Computed values

FeAg2F6 in P4_2/mnm by r2SCAN+U → log-log slope of magnetic moment versus volume 0.01, B 83.1 GPa